Relaxed structures from a DFT study of interstitial O at the threading edge (a-type) dislocation in GaN (P63mc)

They can include metastable forms and reference structures, such as a clean host or a free molecule. Learned potentials proposed many of the starting structures, and made any amorphous part.

The host after the guest has left (340 Ga and 340 N atoms), relaxed in r2SCAN:
680
Lattice="27.1075 0 -0.0001 1.6682 27.6389 -0.0003 0 0 10.3674" pbc="T T T"
Ga 16.218 0.19 0.008
Ga 12.833 0.37 0.012
Ga 9.434 0.574 0.007
Ga 6.026 0.765 0.003
Ga 14.615 2.971 0.001
Ga 4.21 3.396 0.004
Ga 14.925 8.494 0
Ga 11.89 8.673 0
Ga 16.517 11.23 -0.001
Ga 13.514 11.421 0
Ga 15.064 14.162 0.001
Ga 12.091 14.399 0.003
Ga 9.088 14.586 -0.001
Ga 16.621 16.861 0.007
Ga 13.659 17.14 0.012
Ga 10.639 17.319 0.008
Ga 7.57 17.408 0.001
Ga 15.339 19.874 0.03
Ga 12.284 20.042 0.02
Ga 6.025 20.18 -0.001
Ga 9.168 20.151 0.008
Ga 14.178 22.678 0.026
Ga 10.891 22.847 0.012
Ga 7.642 22.919 0.003
Ga 19.54 25.028 0.017
Ga 16.096 25.229 0.028
Ga 12.693 25.448 0.017
Ga 6.018 25.647 0
Ga 9.33 25.619 0.007
Ga 5.093 6.475 0.086
Ga 18.245 19.459 0.227
Ga 17.498 22.439 0.174
N 19.084 21.248 0.26
N 22.776 5.667 1.948
N 26.011 5.796 1.947
N 9.895 6 1.947
N 5.283 6.392 1.937
N 18.013 8.408 1.943
N 21.121 8.407 1.939
N 14.926 8.506 1.946
N 24.22 8.505 1.936
N 11.89 8.693 1.944
N 27.273 8.694 1.933
N 3.113 8.985 1.914
N 8.971 8.992 1.913
N 6.034 9.25 1.882
N 16.525 11.243 1.937
N 19.571 11.172 1.93
N 22.618 11.239 1.927
N 13.527 11.441 1.942
N 25.63 11.427 1.927
N 1.497 11.679 1.924
N 10.569 11.693 1.934
N 4.484 11.899 1.916
N 7.571 11.901 1.921
N 18.056 13.95 1.921
N 21.079 13.96 1.914
N 15.078 14.18 1.941
N 24.068 14.156 1.918
N 12.109 14.424 1.943
N 27.048 14.401 1.923
N 2.951 14.597 1.926
N 9.1 14.607 1.936
N 6.027 14.663 1.931
N 19.551 16.643 1.895
N 16.62 16.87 1.938
N 22.503 16.86 1.894
N 25.474 17.125 1.915
N 1.396 17.313 1.927
N 10.647 17.335 1.948
N 4.476 17.411 1.935
N 7.573 17.419 1.942
N 20.794 19.503 1.853
N 23.767 19.827 1.901
N 26.851 20.005 1.925
N 2.874 20.129 1.937
N 6.025 20.18 1.946
N 21.659 22.419 1.897
N 24.951 22.609 1.929
N 28.233 22.769 1.941
N 26.411 25.334 1.949
N 19.553 0.132 1.967
N 16.22 0.166 1.976
N 12.828 0.348 1.976
N 22.933 0.254 1.957
N 26.324 0.416 1.956
N 9.428 0.544 1.974
N 2.614 0.595 1.963
N 6.024 0.742 1.978
N 17.91 2.876 1.961
N 21.198 2.889 1.957
N 14.615 2.954 1.967
N 24.528 3 1.954
N 11.258 3.132 1.969
N 0.786 3.158 1.958
N 4.215 3.367 1.974
N 7.826 3.367 1.968
N 19.558 5.62 1.951
N 16.349 5.658 1.955
N 13.135 5.78 1.958
N 2.139 5.99 1.95
N 13.669 17.161 1.952
N 15.417 19.855 1.971
N 12.308 20.041 1.965
N 9.174 20.152 1.955
N 14.134 22.66 1.982
N 10.879 22.834 1.969
N 4.393 22.884 1.951
N 7.638 22.907 1.959
N 19.545 24.986 1.99
N 16.077 25.222 1.991
N 23.007 25.155 1.955
N 12.685 25.424 1.978
N 2.67 25.499 1.954
N 6.015 25.625 1.964
N 9.329 25.599 1.972
N 17.38 22.429 2.074
Ga 20.191 21.261 2.42
Ga 19.355 18.439 2.513
Ga 16.846 18.715 2.544
Ga 22.381 18.671 2.542
Ga 16.249 2.02 2.596
Ga 19.552 1.986 2.59
Ga 22.887 2.09 2.587
Ga 12.9 2.186 2.599
Ga 26.248 2.245 2.588
Ga 2.544 2.433 2.593
Ga 9.521 2.367 2.611
Ga 6.015 2.618 2.606
Ga 17.942 4.72 2.591
Ga 21.176 4.732 2.587
Ga 14.71 4.797 2.595
Ga 24.429 4.835 2.585
Ga 0.587 4.99 2.581
Ga 11.471 4.964 2.602
Ga 3.914 5.213 2.574
Ga 16.438 7.497 2.593
Ga 19.566 7.459 2.589
Ga 22.7 7.505 2.586
Ga 13.343 7.617 2.598
Ga 25.813 7.63 2.585
Ga 1.76 7.814 2.582
Ga 10.306 7.813 2.605
Ga 4.679 8.1 2.563
Ga 18.029 10.238 2.589
Ga 21.112 10.236 2.584
Ga 14.97 10.34 2.594
Ga 24.178 10.34 2.581
Ga 11.966 10.535 2.594
Ga 27.199 10.533 2.58
Ga 3.061 10.795 2.579
Ga 9.011 10.826 2.592
Ga 6.023 11.018 2.583
Ga 19.57 12.989 2.58
Ga 16.51 13.064 2.59
Ga 22.625 13.062 2.574
Ga 13.523 13.279 2.594
Ga 25.629 13.263 2.574
Ga 1.502 13.506 2.578
Ga 10.552 13.523 2.593
Ga 4.503 13.7 2.585
Ga 7.551 13.704 2.589
Ga 18.029 15.745 2.58
Ga 21.083 15.767 2.566
Ga 15.067 16.011 2.602
Ga 24.065 15.986 2.564
Ga 27.044 16.235 2.573
Ga 12.105 16.26 2.598
Ga 2.96 16.417 2.582
Ga 9.089 16.428 2.595
Ga 6.026 16.481 2.588
Ga 13.798 18.993 2.608
Ga 25.37 18.958 2.561
Ga 1.342 19.141 2.576
Ga 4.462 19.238 2.585
Ga 7.591 19.246 2.592
Ga 10.708 19.164 2.6
Ga 23.384 21.628 2.563
Ga 15.73 21.689 2.619
Ga 26.642 21.824 2.569
Ga 12.465 21.874 2.602
Ga 2.788 21.958 2.579
Ga 6.02 22.012 2.588
Ga 9.239 21.984 2.596
Ga 17.729 24.2 2.621
Ga 21.334 24.23 2.577
Ga 24.763 24.428 2.573
Ga 14.329 24.487 2.604
Ga 28.136 24.594 2.579
Ga 4.368 24.721 2.586
Ga 7.664 24.746 2.593
Ga 10.968 24.67 2.601
Ga 19.544 26.872 2.595
Ga 22.941 26.992 2.587
Ga 16.151 27.053 2.599
Ga 26.335 27.161 2.585
Ga 2.621 27.331 2.588
Ga 12.758 27.258 2.605
Ga 9.355 27.448 2.599
Ga 6.012 27.475 2.591
Ga 8.373 5.056 2.708
Ga 7.42 8.329 2.717
N 19.529 18.388 4.434
N 20.133 21.204 4.398
N 22.887 2.114 4.547
N 26.244 2.274 4.546
N 17.945 4.729 4.546
N 21.177 4.744 4.542
N 14.716 4.808 4.55
N 24.424 4.847 4.538
N 0.57 4.997 4.536
N 3.861 5.207 4.534
N 8.26 5.155 4.534
N 16.441 7.492 4.538
N 19.566 7.457 4.534
N 22.698 7.502 4.53
N 13.351 7.606 4.538
N 25.804 7.62 4.526
N 1.739 7.798 4.52
N 10.324 7.79 4.532
N 4.637 8.129 4.479
N 7.406 8.064 4.524
N 18.025 10.229 4.529
N 21.113 10.228 4.524
N 14.962 10.326 4.534
N 24.187 10.323 4.521
N 11.957 10.516 4.534
N 27.209 10.512 4.52
N 3.066 10.785 4.51
N 8.996 10.781 4.521
N 6.027 10.988 4.498
N 19.565 12.981 4.516
N 22.639 13.041 4.51
N 16.499 13.053 4.526
N 25.648 13.239 4.514
N 13.512 13.264 4.535
N 1.519 13.487 4.516
N 10.537 13.497 4.531
N 4.512 13.682 4.515
N 7.544 13.683 4.52
N 21.102 15.737 4.492
N 18.018 15.75 4.511
N 15.068 16.009 4.543
N 24.087 15.958 4.5
N 12.095 16.238 4.54
N 27.061 16.214 4.514
N 2.971 16.402 4.521
N 9.081 16.411 4.534
N 6.027 16.468 4.527
N 22.459 18.641 4.461
N 16.717 18.749 4.509
N 25.396 18.941 4.504
N 1.352 19.132 4.522
N 4.464 19.233 4.532
N 7.587 19.24 4.54
N 10.692 19.154 4.547
N 23.348 21.633 4.527
N 26.63 21.833 4.53
N 2.785 21.967 4.538
N 6.019 22.019 4.546
N 21.316 24.246 4.55
N 24.754 24.455 4.537
N 28.132 24.62 4.542
N 4.369 24.742 4.549
N 26.334 27.193 4.545
N 16.248 2.043 4.559
N 19.555 2.007 4.553
N 12.899 2.216 4.561
N 9.513 2.402 4.57
N 2.541 2.466 4.558
N 6.019 2.656 4.579
N 11.47 4.982 4.553
N 13.754 18.984 4.553
N 15.697 21.677 4.589
N 12.463 21.878 4.567
N 9.239 21.99 4.555
N 17.747 24.299 4.588
N 14.325 24.519 4.577
N 10.965 24.692 4.566
N 7.664 24.763 4.557
N 19.544 26.904 4.568
N 22.938 27.015 4.552
N 16.149 27.099 4.568
N 12.754 27.29 4.568
N 2.622 27.364 4.55
N 6.014 27.503 4.561
N 9.353 27.476 4.567
Ga 19.569 16.633 5.149
Ga 22.523 16.838 5.149
Ga 20.906 19.536 5.069
Ga 23.8 19.817 5.143
Ga 21.521 22.383 5.124
Ga 16.218 0.197 5.192
Ga 19.554 0.158 5.181
Ga 22.93 0.28 5.178
Ga 12.824 0.385 5.196
Ga 26.321 0.448 5.178
Ga 2.615 0.627 5.182
Ga 9.43 0.578 5.191
Ga 6.024 0.766 5.187
Ga 17.912 2.892 5.182
Ga 21.199 2.908 5.178
Ga 14.614 2.974 5.185
Ga 24.524 3.021 5.176
Ga 0.779 3.181 5.177
Ga 11.258 3.158 5.18
Ga 4.21 3.396 5.188
Ga 7.841 3.427 5.182
Ga 19.559 5.626 5.178
Ga 16.352 5.661 5.181
Ga 22.774 5.673 5.174
Ga 13.138 5.781 5.178
Ga 26.001 5.8 5.171
Ga 2.102 5.995 5.173
Ga 9.869 5.99 5.16
Ga 18.013 8.401 5.181
Ga 21.122 8.401 5.176
Ga 14.926 8.495 5.184
Ga 24.22 8.495 5.174
Ga 11.89 8.675 5.184
Ga 27.268 8.677 5.173
Ga 8.931 8.934 5.168
Ga 3.096 8.978 5.171
Ga 6.062 9.199 5.154
Ga 16.517 11.233 5.183
Ga 19.57 11.164 5.177
Ga 22.627 11.223 5.172
Ga 13.516 11.424 5.184
Ga 25.643 11.406 5.169
Ga 1.507 11.661 5.17
Ga 10.548 11.664 5.179
Ga 4.498 11.876 5.171
Ga 7.562 11.874 5.173
Ga 21.09 13.939 5.166
Ga 18.049 13.95 5.179
Ga 24.086 14.132 5.162
Ga 15.069 14.169 5.187
Ga 12.091 14.4 5.187
Ga 27.065 14.379 5.167
Ga 2.965 14.579 5.173
Ga 6.028 14.648 5.177
Ga 9.087 14.586 5.183
Ga 16.632 16.898 5.186
Ga 13.654 17.144 5.198
Ga 25.489 17.105 5.159
Ga 1.407 17.298 5.17
Ga 10.637 17.319 5.192
Ga 4.48 17.401 5.178
Ga 7.569 17.408 5.185
Ga 15.333 19.862 5.22
Ga 12.278 20.041 5.201
Ga 26.858 20.001 5.163
Ga 2.876 20.128 5.174
Ga 9.165 20.15 5.191
Ga 6.023 20.18 5.182
Ga 24.925 22.624 5.158
Ga 14.122 22.694 5.227
Ga 10.879 22.849 5.199
Ga 28.226 22.786 5.17
Ga 4.392 22.898 5.179
Ga 7.638 22.919 5.187
Ga 19.54 25.036 5.201
Ga 22.994 25.171 5.175
Ga 16.059 25.282 5.221
Ga 26.405 25.363 5.174
Ga 2.67 25.527 5.178
Ga 12.682 25.457 5.2
Ga 6.017 25.647 5.183
Ga 9.327 25.621 5.191
Ga 5.093 6.475 5.269
Ga 18.267 19.481 5.301
Ga 17.239 22.604 5.32
N 20.956 19.492 7.015
N 19.552 0.133 7.149
N 22.928 0.246 7.141
N 26.322 0.414 7.139
N 2.614 0.595 7.147
N 17.911 2.877 7.145
N 21.198 2.889 7.14
N 24.526 2.997 7.138
N 0.785 3.157 7.142
N 19.558 5.621 7.135
N 16.349 5.659 7.139
N 22.776 5.666 7.132
N 13.135 5.783 7.141
N 26.01 5.794 7.131
N 2.138 5.989 7.134
N 9.895 6.001 7.131
N 5.283 6.391 7.12
N 18.013 8.41 7.127
N 21.121 8.408 7.122
N 14.927 8.51 7.13
N 24.22 8.504 7.119
N 11.892 8.697 7.128
N 27.274 8.692 7.116
N 3.114 8.984 7.097
N 8.972 8.993 7.097
N 6.035 9.249 7.066
N 19.57 11.177 7.114
N 22.619 11.235 7.11
N 16.528 11.253 7.121
N 25.632 11.422 7.11
N 13.531 11.451 7.126
N 1.498 11.677 7.107
N 10.571 11.694 7.117
N 4.485 11.898 7.099
N 7.572 11.901 7.104
N 18.059 13.973 7.108
N 21.085 13.952 7.095
N 24.075 14.146 7.1
N 15.091 14.205 7.125
N 12.112 14.427 7.126
N 27.051 14.398 7.107
N 2.953 14.596 7.109
N 9.102 14.607 7.12
N 6.028 14.663 7.114
N 19.573 16.642 7.067
N 22.528 16.84 7.078
N 16.659 16.965 7.128
N 25.487 17.123 7.1
N 13.67 17.169 7.136
N 1.403 17.313 7.11
N 10.649 17.336 7.132
N 4.479 17.411 7.119
N 7.574 17.419 7.126
N 23.837 19.83 7.079
N 26.876 20.009 7.104
N 2.883 20.131 7.119
N 12.281 20.051 7.144
N 6.025 20.181 7.129
N 9.166 20.154 7.137
N 21.522 22.355 7.11
N 24.931 22.607 7.114
N 28.229 22.769 7.125
N 4.392 22.885 7.135
N 7.638 22.909 7.143
N 22.989 25.131 7.14
N 26.406 25.33 7.133
N 2.669 25.499 7.138
N 6.015 25.626 7.147
N 16.219 0.17 7.16
N 12.827 0.352 7.16
N 9.427 0.545 7.158
N 6.023 0.743 7.162
N 14.614 2.956 7.15
N 11.257 3.134 7.153
N 4.214 3.366 7.157
N 7.826 3.368 7.152
N 18.327 19.729 7.163
N 15.344 19.882 7.156
N 17.411 22.478 7.157
N 14.146 22.67 7.176
N 10.882 22.837 7.154
N 19.54 25.002 7.171
N 16.074 25.234 7.18
N 12.683 25.428 7.162
N 9.329 25.6 7.155
Ga 4.679 8.1 7.747
Ga 21.102 15.751 7.746
Ga 24.086 15.97 7.747
Ga 19.572 18.396 7.745
Ga 22.484 18.654 7.712
Ga 25.412 18.957 7.748
Ga 20.085 21.085 7.695
Ga 23.352 21.611 7.713
Ga 26.634 21.823 7.747
Ga 16.248 2.023 7.78
Ga 19.554 1.987 7.774
Ga 22.885 2.086 7.77
Ga 12.899 2.188 7.785
Ga 26.247 2.244 7.771
Ga 2.543 2.433 7.777
Ga 9.521 2.369 7.796
Ga 6.015 2.619 7.79
Ga 17.943 4.721 7.775
Ga 21.176 4.732 7.771
Ga 14.71 4.799 7.779
Ga 24.428 4.833 7.768
Ga 0.587 4.989 7.764
Ga 11.471 4.966 7.786
Ga 3.914 5.213 7.758
Ga 16.438 7.498 7.777
Ga 19.566 7.46 7.772
Ga 22.7 7.505 7.769
Ga 13.344 7.62 7.781
Ga 25.813 7.628 7.768
Ga 1.761 7.813 7.766
Ga 10.308 7.815 7.788
Ga 18.029 10.241 7.772
Ga 21.111 10.238 7.767
Ga 14.972 10.346 7.777
Ga 24.18 10.337 7.765
Ga 11.97 10.54 7.777
Ga 27.201 10.53 7.763
Ga 3.062 10.794 7.763
Ga 9.013 10.827 7.775
Ga 6.024 11.018 7.767
Ga 19.569 12.995 7.763
Ga 16.515 13.076 7.774
Ga 22.63 13.055 7.758
Ga 13.533 13.292 7.776
Ga 25.635 13.256 7.758
Ga 1.506 13.504 7.762
Ga 10.555 13.523 7.777
Ga 4.505 13.699 7.769
Ga 7.553 13.703 7.773
Ga 18.037 15.777 7.762
Ga 15.094 16.046 7.774
Ga 27.054 16.231 7.756
Ga 12.11 16.26 7.783
Ga 2.965 16.416 7.766
Ga 9.09 16.427 7.779
Ga 6.028 16.481 7.772
Ga 16.766 18.809 7.825
Ga 13.759 19.004 7.795
Ga 1.357 19.141 7.76
Ga 4.465 19.238 7.769
Ga 7.588 19.247 7.777
Ga 10.695 19.166 7.785
Ga 15.763 21.691 7.811
Ga 12.47 21.877 7.794
Ga 2.787 21.958 7.762
Ga 6.02 22.013 7.772
Ga 9.24 21.985 7.781
Ga 17.749 24.226 7.815
Ga 21.304 24.199 7.754
Ga 24.755 24.424 7.757
Ga 14.328 24.495 7.798
Ga 28.133 24.594 7.763
Ga 4.367 24.721 7.77
Ga 7.664 24.747 7.778
Ga 10.968 24.672 7.786
Ga 19.546 26.881 7.781
Ga 22.933 26.979 7.766
Ga 16.15 27.062 7.795
Ga 26.333 27.158 7.768
Ga 2.621 27.331 7.771
Ga 12.757 27.26 7.791
Ga 9.355 27.449 7.783
Ga 6.011 27.476 7.775
Ga 8.373 5.058 7.892
Ga 7.421 8.329 7.901
N 22.492 18.623 9.645
N 16.248 2.039 9.743
N 19.556 2.007 9.737
N 22.888 2.116 9.729
N 12.902 2.207 9.746
N 26.244 2.275 9.73
N 2.541 2.466 9.741
N 17.945 4.728 9.73
N 21.177 4.744 9.725
N 14.716 4.806 9.733
N 24.424 4.847 9.721
N 0.57 4.997 9.72
N 11.472 4.979 9.737
N 3.861 5.207 9.718
N 8.261 5.153 9.718
N 16.441 7.491 9.721
N 19.566 7.456 9.718
N 22.698 7.501 9.714
N 13.351 7.604 9.722
N 25.805 7.619 9.709
N 1.74 7.797 9.704
N 10.324 7.788 9.716
N 4.638 8.129 9.663
N 7.406 8.063 9.707
N 18.025 10.227 9.713
N 21.114 10.226 9.707
N 14.961 10.325 9.717
N 24.187 10.322 9.705
N 11.955 10.514 9.717
N 27.21 10.511 9.704
N 3.067 10.785 9.694
N 8.996 10.78 9.705
N 6.027 10.988 9.682
N 16.498 13.05 9.709
N 19.568 12.977 9.699
N 22.641 13.039 9.694
N 25.651 13.235 9.698
N 13.508 13.258 9.717
N 1.52 13.487 9.7
N 10.537 13.496 9.714
N 4.513 13.682 9.699
N 7.545 13.683 9.704
N 18.024 15.743 9.688
N 21.103 15.732 9.673
N 24.097 15.949 9.684
N 15.06 15.995 9.711
N 12.096 16.237 9.725
N 27.065 16.212 9.698
N 2.973 16.401 9.705
N 9.082 16.411 9.718
N 6.028 16.468 9.711
N 19.533 18.383 9.666
N 25.408 18.94 9.693
N 13.754 18.983 9.741
N 1.357 19.132 9.707
N 4.466 19.233 9.716
N 7.588 19.24 9.724
N 10.694 19.155 9.733
N 20.245 21.203 9.682
N 23.38 21.625 9.683
N 26.639 21.832 9.71
N 2.789 21.967 9.721
N 6.022 22.019 9.729
N 9.245 21.99 9.739
N 21.331 24.255 9.727
N 24.758 24.456 9.722
N 28.134 24.621 9.725
N 4.37 24.742 9.733
N 7.666 24.763 9.74
N 22.941 27.024 9.731
N 26.335 27.194 9.728
N 2.622 27.364 9.734
N 6.015 27.503 9.744
N 9.514 2.399 9.754
N 6.02 2.655 9.762
N 16.708 18.707 9.759
N 15.761 21.677 9.776
N 12.48 21.878 9.754
N 17.772 24.25 9.785
N 14.335 24.514 9.763
N 10.97 24.691 9.751
N 19.549 26.902 9.754
N 16.157 27.076 9.759
N 12.758 27.285 9.753
N 9.354 27.475 9.751
Ga 9.87 5.988 10.344
Ga 6.062 9.199 10.338
Ga 24.09 14.126 10.348
Ga 22.533 16.818 10.334
Ga 25.494 17.101 10.344
Ga 20.945 19.453 10.304
Ga 23.815 19.815 10.333
Ga 21.671 22.433 10.314
Ga 24.947 22.626 10.338
Ga 19.555 0.159 10.366
Ga 22.933 0.284 10.361
Ga 26.323 0.449 10.362
Ga 2.616 0.627 10.365
Ga 17.911 2.891 10.366
Ga 21.199 2.908 10.361
Ga 24.525 3.022 10.359
Ga 0.779 3.182 10.361
Ga 11.261 3.154 10.364
Ga 7.842 3.425 10.366
Ga 19.559 5.625 10.362
Ga 16.352 5.66 10.364
Ga 22.774 5.673 10.358
Ga 13.138 5.779 10.362
Ga 26.001 5.8 10.355
Ga 2.103 5.995 10.357
Ga 18.012 8.4 10.364
Ga 21.122 8.4 10.36
Ga 24.22 8.494 10.358
Ga 27.268 8.676 10.357
Ga 8.931 8.933 10.352
Ga 3.097 8.978 10.355
Ga 19.57 11.161 10.36
Ga 22.627 11.221 10.356
Ga 25.644 11.404 10.354
Ga 1.508 11.661 10.354
Ga 10.548 11.663 10.363
Ga 4.498 11.876 10.355
Ga 7.563 11.874 10.357
Ga 18.05 13.944 10.359
Ga 21.091 13.936 10.352
Ga 27.067 14.378 10.351
Ga 2.966 14.579 10.357
Ga 6.028 14.648 10.361
Ga 19.569 16.62 10.351
Ga 1.409 17.297 10.355
Ga 4.482 17.401 10.362
Ga 26.866 20.002 10.351
Ga 2.88 20.129 10.359
Ga 28.231 22.787 10.353
Ga 4.395 22.898 10.362
Ga 23.004 25.189 10.357
Ga 26.409 25.366 10.357
Ga 2.672 25.528 10.362
